First-principles data

NaSn2As2 (space group R-3m), +2.4% uniaxial strain along [1-100], other dimensions held by PBEsol => mean distance to the nearest neighbour 2.775 Å, shortest distance from Na to its first shell of neighbours 3.093 Å, longest distance from Na to its first shell of neighbours 3.104 Å